formula  symmetry  system  functional  remark  result
CoAg4Cu3  P3m1  -0.75% (10-10) biaxial strain  DFT-PBEsol  -  net moment 0.21 μB per atom
Pd4GeSi  P4/mmm  -  DFT-HSE06  -  density of states within about 0.2 eV of the Fermi level 0.244 states/eV per atom
BaSrScRuO6  F-43m  -  DFT-r2SCAN  not the ground state  Poisson's ratio (Hill average) 0.252; longitudinal speed of sound in a polycrystal 7.065 km/s; transverse speed of sound in a polycrystal 4.067 km/s; elastic Debye temperature 570.0 K
Sn2S3Te  P3m1  -  PBEsol+D3(BJ)  -  density of states within about 0.2 eV of the Fermi level 0.255 states/eV per atom
ZnGaSbS  R3m  -  DFT-r2SCAN  -  volume 24.5 Å³ per atom
Rh2Cu7  P-31m  -  DFT-HSE06  -  energy of formation -0.02 eV per atom
Ti2Pd2GeSi  Pmc2_1  -  DFT-HSE06  -  volume 15.0 Å³ per atom
Y5Cu4Ga  P4/mmm  +2.4% uniaxial strain along [001]  DFT-r2SCAN  -  density of states within about 0.2 eV of the Fermi level 0.601 states/eV per atom; uniaxial stress, positive in tension 2.378 GPa